Simulation summary

crystal & symmetry & system & functional & remark & result \\
\hline
bare tungsten (110) substrate & - & band of the C-H stretch of CH3 bonded to Si and W (the lower in wavenumber of 2 such; 2 modes per cell) at the reacting site after the step SiMe3(NMe2) → SiMe3* + NMe2*, 1.1 nm² per periodic cell & rev-vdW-DF2 & such values missed their lab check in r2SCAN+rVV10; the product may have lower forms & harmonic freq. (intensity-weighted avg.) 2514 cm⁻¹ \\
GaN & - & complex formed by a silicon substitutional on gallium and a zinc substitutional on gallium, charge 0, C1 symmetry, local vibrational mode: the 8th highest of 8, in a phonon gap & r2SCAN meta-GGA & its lab check passed, but had no case like this & harmonic vibrational frequency 380 cm⁻¹; harmonic wavenumber for ²⁸Si → ³⁰Si isotopic substitution at the Si atom of the defect 375 cm⁻¹ \\
amorphous SiO$_2$ surface carrying 4.1 × 10¹⁴ OH/cm² & - & band of the symmetric Si-O stretch of OH bonded to Si (mixed with the Si-O stretch of OH bonded to Si; one mode per cell), 1.5 nm² per periodic cell & DFT (PBEsol) & such values missed their lab check in r2SCAN+rVV10; one small patch, and a learned potential made the glass & harmonic frequency 876 cm⁻¹ \\
Si(100)-(2×1):H,NH$_2$ (one of each per dimer, NH$_2$ at the same end of every dimer in a row) & - & band of the Hf-N stretch of N bonded to two C and Hf (mixed with the motion of the slab's own bonds; the lower in wavenumber of 2 such; one mode per cell) at the reacting site after the step N-H* + Hf(NEtMe)4 → N-Hf(NEtMe)3* + HNEtMe, 1.2 nm² per periodic cell & r²SCAN+rVV10 & the product may have lower forms; less sure, as it couples to atoms that were held & harmonic frequency 317 cm⁻¹ \\
Ge & - & complex formed by a substitutional carbon atom and a substitutional gallium atom, at the measured lattice, charge -1, C3v symmetry, local vibrational mode: the 2nd highest of 2 & DFT (PBEsol) & - & harmonic vibrational frequency (64-site supercell, single k-point) 524 cm⁻¹ \\
bromellite (BeO) & - & complex formed by a beryllium-site vacancy and a hydrogen interstitial defect, charge 0, C1 symmetry, local vibrational mode: the only one, mainly a stretch of O-H & r2SCAN meta-GGA & a nearby empty level may soften the modes too much & harmonic vibrational frequency 3363 cm⁻¹; harmonic LVM frequency ω after D-for-H substitution at the defect 2448 cm⁻¹; harmonic wavenumber after ¹⁶O → ¹⁸O isotopic substitution of one oxygen atom 0.99 Å from the defect's hydrogen 3353 cm⁻¹ \\
a-Si$_3$N$_4$ with NH$_2$ and NH surface densities of 4.3 and 4.3 nm⁻² & - & band of the rock of NH2 bonded to Si (mixed with the motion of the slab's own bonds; Si-N stretch of NH2 bonded to Si; the lower in wavenumber of 2 such; 4 modes per cell) at the reacting site before the step N-H* + HfCl4 → N-HfCl3* + HCl, 1.2 nm² per periodic cell & r²SCAN+rVV10 & such values missed their lab check in r2SCAN+rVV10; one small patch, and a learned potential made the glass & harmonic freq. (intensity-weighted avg.) 865 cm⁻¹; harmonic wavenumber after deuteration (H → D) 709 cm⁻¹ \\
AlN(10$\bar{1}$0) surface with each top-layer Al capped by one OH and each top-layer N by one H & - & gain peak (mostly the antisymmetric C-H stretch of CH3 bonded to N) in the infrared difference spectrum (after less before, reacting groups only, field normal to the surface, 20 cm-1 line width) of the step O-H* + Hf(NMe2)4 → O-Hf(NMe2)3* + HNMe2, 0.9 nm² per periodic cell & r²SCAN+rVV10 & noisy force constants; the product may have lower forms & harmonic frequency 3030 cm⁻¹ \\
bare ruthenium (0001) substrate & - & band of the symmetric C-H stretch of CH3 bonded to Al and Ru (one mode per cell) at the reacting site after the step AlMe3 → AlMe2* + Me*, 1.0 nm² per periodic cell & r²SCAN+rVV10 & such values missed their lab check in r2SCAN+rVV10; the product may have lower forms & harmonic frequency 2921 cm⁻¹; fundamental frequency in the Morse oscillator model 2788 cm⁻¹; harmonic wavenumber after deuteration (H → D) 2103 cm⁻¹ \\
ZnO & - & complex formed by a sulfur substitutional on oxygen and an oxygen-site vacancy, charge 0, Cs symmetry, local vibrational mode: the highest of 3, in a phonon gap & RPBE at r²SCAN's lattice & its lab check passed, but had no case like this & harmonic vibrational frequency 358 cm⁻¹ \\
3C-SiC & F-43m & B on Si's site next to C on Si's site, 3C polytype, charge 0, Cs symmetry, local vibrational mode: the 3rd highest of 6, mostly of atoms other than the defect's C and B, in a phonon gap & r2SCAN meta-GGA & its lab check passed, but had no case like this & harmonic vibrational frequency 702 cm⁻¹; harmonic vibrational frequency with the defect's ¹¹B replaced by ¹⁰B 703 cm⁻¹ \\
bare MgO(100) & - & band of the antisymmetric deformation of CH3 bonded to Si (mixed with the antisymmetric deformation of CH3 bonded to N; 3 modes per cell) at the reacting site after the step SiMe3(NMe2) → SiMe3* + NMe2*, 1.4 nm² cell & HSE06-D3(BJ) & such values missed their lab check in r2SCAN+rVV10; the product may have lower forms & harmonic freq. (intensity-weighted avg.) 1437 cm⁻¹ \\
bare molybdenum (110) substrate & - & band of the C-H stretch of CH3 bonded to Mo and Si (the higher in wavenumber of 2 such; 2 modes per cell) at the reacting site before the step Cl* + SiMe3* → SiMe3Cl (earlier: SiMe3Cl dissociates at its bond to Cl), 1.1 nm² per periodic cell & r²SCAN+rVV10 & such values missed their lab check in r2SCAN+rVV10 & harmonic freq. (intensity-weighted avg.) 3030 cm⁻¹; fundamental frequency in the Morse oscillator model 2899 cm⁻¹; harmonic wavenumber after deuteration (H → D) 2198 cm⁻¹ \\
amorphous InGaZnO4 with 6.9 OH per nm² & - & band of the antisymmetric Zr-O stretch of OH bonded to In and Zr (mixed with the bend of OH bonded to In and Zr; one mode per cell) at the reacting site after the step O-ZrCl3* + H2O → O-ZrCl2(OH)* + HCl (earlier: ZrCl4 binds at O-H and loses Cl as HCl), 1.2 nm² cell & rev-vdW-DF2 & such values missed their lab check in r2SCAN+rVV10; one small patch, and a learned potential made the glass; other bonds also changed, which the equation doesn't show; the product may have lower forms & harmonic frequency 424 cm⁻¹ \\
bixbyite In$_2$O$_3$ & Ia$\bar{3}$, no. 206 & complex formed by a nitrogen substitutional on oxygen and a silicon substitutional on indium, charge +4, C1 symmetry, local vibrational mode: the 3rd highest of 6 found about its light atoms & RPBE at r²SCAN's lattice & its lab check passed, but had no case like this; the defect has a further local mode, which wasn't calculated & harmonic vibrational frequency 856 cm⁻¹ \\
Si$_{0.5}$Ge$_{0.5}$(100) surface with OH on the dimer Si and H on the dimer Ge, in a zigzag pattern along each row & - & gain peak (mostly the O-H stretch of weakly hydrogen-bonded OH bonded to Si) in the infrared difference spectrum (after less before, reacting groups only, field normal to the surface, 20 cm-1 line width) of the step O-H* + HfCl4 → O-HfCl3* + HCl, 1.2 nm² per periodic cell & r²SCAN+rVV10 & one random arrangement of the alloy; the product may have lower forms & harmonic frequency 3763 cm⁻¹ \\
beta-Ga2O3 & C2/m & Al on Ga's site next to interstitial O, charge +1, at a 6-fold site of Ga and a 3-fold site of O, C1 symmetry, local vibrational mode: the only one, mainly a stretch of O-O & PBEsol at r²SCAN's lattice & its lab check passed, but had no case like this & harmonic vibrational frequency 1118 cm⁻¹ \\
C & Fd$\bar{3}$m, no. 227 & complex formed by a carbon self-interstitial and a carbon self-interstitial, charge -1, C1 symmetry, local vibrational mode: the 8th highest of 9 found about its light atoms, mostly of atoms other than the defect's C and C & r2SCAN meta-GGA & - & harmonic vibrational frequency 1406 cm⁻¹; wavenumber ν̃ in the harmonic approximation with both defect C atoms labelled with C-13 instead of C-12 1400 cm⁻¹ \\
theta-Al$_2$O$_3$ & C2/m, no. 12 & hydrogen interstitial defect, charge -1, Cs symmetry, local vibrational mode: the 3rd highest of 3, a bend or wag of H across its bonds to Al and Al & RPBE at r²SCAN's lattice & - & harmonic vibrational frequency 1195 cm⁻¹ \\
InP & - & complex formed by a sulfur substitutional on phosphorus and a hydrogen interstitial defect, charge 0, C3v symmetry, local vibrational mode: the highest of 4 found about its light atoms, mainly a stretch of In-H & PBEsol at r²SCAN's lattice & the structure may be metastable in r2SCAN; rough, as the stretch pulls hard on its neighbours & harmonic vibrational frequency (64-site supercell, single k-point) 1272 cm⁻¹ \\
polar orthorhombic HfO$_2$ & Pca2$_1$, no. 29 & complex formed by a tantalum substitutional on hafnium and a hydrogen interstitial defect, charge 0, C1 symmetry, local vibrational mode: the 2nd highest of 3 & r2SCAN meta-GGA & - & harmonic vibrational frequency 1291 cm⁻¹; harmonic LVM frequency ω after D-for-H substitution at the defect 946 cm⁻¹ \\
bare rhodium (111) substrate & - & band of the C-H stretch of CH2 bonded to C and two Rh (the lower in wavenumber of 2 such; one mode per cell) at the reacting site before the step Et* + H* → C2H6 (earlier: C2H6 dissociates at a bond to H), 1.0 nm² per periodic cell & r²SCAN+rVV10 & such values missed their lab check in r2SCAN+rVV10 & harmonic frequency 2288 cm⁻¹; fundamental frequency in the Morse oscillator model 2151 cm⁻¹; harmonic wavenumber after deuteration (H → D) 1675 cm⁻¹ \\
bare Ir(111) & - & band of the skeletal bend at CH bonded to two C and Ir (mixed with the bend of IrH bonded to 9 Ir; the 3rd highest in wavenumber of 3 such; 2 modes per cell) at the reacting site before the step C5H5* + H* → CpH (earlier: CpH dissociates at a bond to H), 1.0 nm² cell & r²SCAN+rVV10 & such values missed their lab check in r2SCAN+rVV10 & harmonic freq. (intensity-weighted avg.) 415 cm⁻¹; harmonic wavenumber after deuteration (H → D) 400 cm⁻¹ \\
bixbyite Y$_2$O$_3$ & - & complex formed by a silicon substitutional on yttrium and a zirconium substitutional on yttrium, charge 0, C1 symmetry, local vibrational mode: the 2nd highest of 3, mainly a stretch of O-Si & PBEsol at r²SCAN's lattice & its lab check passed, but had no case like this & harmonic vibrational frequency 720 cm⁻¹ \\